Compound	Space group	Theory	a-axis lattice constant [Å]	Lattice parameter b [Å]	Unit cell dimension c [Å]	D_calc [g/cm^3]	Mean NN distance [Å]	Lattice parameter β (conventional cell) [degrees]
FeCo₂Pt₄Ni	P2/m	DFT (PBEsol)	4.525	2.671	8.802	16.14	2.623	101.7